Calculated properties

Task: estimate the PBE+D3(BJ) result for Al4TeSe2S (P3) (+1% biaxial strain in the (0001) plane).
Answer: out-of-plane strain normal to (0001) -0.519 %

Task: estimate the DFT-PBE result for R8 Ge (+2.4% biaxial strain parallel to (0001)).
Answer: out-of-plane strain normal to (0001) -1.418 %

Q: What does rev-vdW-DF2 give for rhombohedral In₄C₂Sn (R3m, no. 160) (+3% biaxial strain parallel to (0001))?
A: The out-of-plane strain normal to (0001) is -1.748 %.

Task: estimate the DFT-PBEsol result for rhombohedral NiFe (R-3m, no. 166) (+0.5% biaxial strain parallel to (0001)).
Answer: out-of-plane strain normal to (0001) -0.253 %

Task: estimate the DFT-PBEsol result for CaCu5-type SrCu5 (P6/mmm) (-1% biaxial strain in the (0001) plane).
Answer: out-of-plane strain normal to (0001) 0.855 %

Task: estimate the DFT-r2SCAN result for trigonal CSi₃ (P3m1, no. 156) (-1% biaxial strain parallel to (0001)).
Answer: out-of-plane strain normal to (0001) 0.424 %

Q: What does DFT-PBE give for VN (P63mc) (+1.5% biaxial strain in the (0001) plane)?
A: The out-of-plane strain normal to (0001) is -1.248 %.

Task: estimate the DFT-PBE result for trigonal Hf₂ZrC₂N (P3m1, no. 156) (+2.4% biaxial strain parallel to (0001)).
Answer: out-of-plane strain normal to (0001) -1.200 %

Q: What does PBE+D3(BJ) give for 1T-PtSe₂ (-3% biaxial strain parallel to (0001))?
A: The out-of-plane strain normal to (0001) is 4.689 %.

Task: estimate the DFT-PBEsol result for 2H-GaSb (+1.2% biaxial strain parallel to (0001)).
Answer: out-of-plane strain normal to (0001) -0.485 %

Task: estimate the DFT-PBEsol result for PbBi2TiO6 (R3) (-1% biaxial strain in the (0001) plane).
Answer: out-of-plane strain normal to (0001) 1.901 %

Q: What does PBE+D3(BJ) give for rhombohedral MoS₂ (-0.75% biaxial strain parallel to (0001))?
A: The out-of-plane strain normal to (0001) is 0.396 %.

Q: What does DFT-PBE give for calcite-type VBO₃ (-0.5% biaxial strain parallel to (0001))?
A: The out-of-plane strain normal to (0001) is 0.528 %.

Task: estimate the DFT-PBEsol result for trigonal Hf₂ZrMoN₄ (P3m1, no. 156) (-2% biaxial strain parallel to (0001)).
Answer: out-of-plane strain normal to (0001) 1.307 %

Q: What does DFT-PBEsol give for rhombohedral InGaO₃ (R-3, no. 148) (-1.6% biaxial strain parallel to (0001))?
A: The out-of-plane strain normal to (0001) is 1.458 %.

Task: estimate the DFT-PBEsol result for trigonal VMoN₂ (P-3m1, no. 164) (+2.4% biaxial strain parallel to (0001)).
Answer: out-of-plane strain normal to (0001) -1.095 %